Simulation summary

Within SCAN, InN2Sc [P3m1] (remark: doubtful) is found to have a hole effective mass (harmonic mean over directions) of 1.203 m_e. Within DFT-LDA, AlNa5S2Se2 [P21] is found to have a hole effective mass (harmonic mean over directions) of 1.546 m_e. Within r2SCAN+D3(BJ), CuLaO6Ti2 [P4/mmm] (remark: doubtful) is found to have a hole effective mass (harmonic mean over directions) of 3.943 m_e. Within GLLB-SC, Cl4GePb [R-3m] (remark: doubtful) is found to have a hole effective mass (harmonic mean over directions) of 1.423 m_e. Ba2O9SnSrZr2 [P3m1] (-1% biaxial strain in the (0001) plane) was studied in DFT (PBE) (remark: doubtful), where its hole effective mass (harmonic mean over directions) equals 1.184 m_e. AlFe3O6 [R3] was studied in DFT (PBE), where its hole effective mass (harmonic mean over directions) equals 1.310 m_e and its highest spin magnetic moment among all atomic sites equals 3.650 μ_B. Within DFT (PBE), Si3Sn [P3] is found to have a hole effective mass (harmonic mean over directions) of 0.189 m_e. Within DFT (PBE), AlInN3Sc [P21] is found to have a hole effective mass (harmonic mean over directions) of 1.786 m_e. ScAlO3 [R32] was studied in DFT (PBE) (remark: doubtful), where its hole effective mass (harmonic mean over directions) equals 1.799 m_e. Ca3S4Zn [Pm-3m] was studied in mBJ (remark: doubtful), where its hole effective mass (harmonic mean over directions) equals 0.547 m_e. Within PW91, Hf3ZrO8 [I-42m] (remark: doubtful) is found to have a hole effective mass (harmonic mean over directions) of 1.203 m_e. Within r2SCAN meta-GGA, Mg2O5Zn3 [R3m] is found to have a hole effective mass (harmonic mean over directions) of 0.928 m_e. Within DFT-LDA, GeN4Si2 [P21/m] (+2% biaxial strain in the (001) plane, other dimensions held) is found to have a hole effective mass (harmonic mean over directions) of 1.092 m_e and a ⟨σ_∥⟩ (tension positive) of 10.11 GPa. Within LAK, O5SnW [Pm] is found to have a hole effective mass (harmonic mean over directions) of 2.176 m_e. CuH2KTe2 [Pm] was studied in LDA+U, where its hole effective mass (harmonic mean over directions) equals 0.464 m_e. Within GFN1-xTB (tight binding), Ge5Si7 [P3m1] (remark: doubtful: the gap is so narrow that the bands may be inverted) is found to have a hole effective mass (harmonic mean over directions) of 0.199 m_e.